First-principles data

[r²SCAN] CaZrO2 in P63/mmc: degree of cancellation of the positive thermal expansivity contribution by negative-γ phonon modes at T = 300 K (r2SCAN meta-GGA) = 0.00 %, r2SCAN full-QHA average linear CTE at 300 K = 8.9 ×10⁻⁶ K⁻¹
[GGA-PBEsol] Cr4Ti3C7 in R-3m: volume = 8.8 Å³ per atom
[r²SCAN] (111)-oriented Cu4HfSi2 surface in P4_2/mnm: E_vac − E_F = 4.12 eV
[Meep, on r2SCAN] Au2Pd15La2 in R-3m: wire-grid polarizer extinction ratio at 193 nm = 8.3 dB, wire-grid transmittance T at λ = 193 nm = 22 %
[r²SCAN] Lu3B5O12 in Pmna: volume = 9.0 Å³ per atom
[r2SCAN+rVV10] InS in P63/mmc: calculated band gap E_g = 1.25 eV [lab value: InS (β, orthorhombic, Pnnm): band gap 2.07 eV (indirect)]
[r²SCAN] Zr4Hf8CaLi3N16 in I4/mmm: ρ = 9.46 g/cm³, ΔE vs. competing phases = 65 meV/atom, cohesive energy E_c = 6.69 eV atom⁻¹, electronic density of states at the Fermi level N(E_F) = 0.12 per eV per atom
[r²SCAN] Ni7Fe in Fm-3m: magnetic moment per atom = 1.00 Bohr magnetons per atom
[HSE06] Hg3Cd3Zn2S8 in R3m: calculated band gap E_g = 1.56 eV
[HSE06 with spin-orbit coupling where it matters, averaged at 300 K] In2CdGeN4 in I-42m, carriers: holes: HSE06 mean hole effective mass m_h* = 0.82 m₀
[r²SCAN] Sn3ZnCaO8 in P6_3mc: shear modulus = 44 GPa, tensile modulus = 109 GPa
[r2SCAN, Reuss's bound at 300 K] NiMgO2 in R-3m: r2SCAN-calculated K_Reuss at 300 K = 181.0 GPa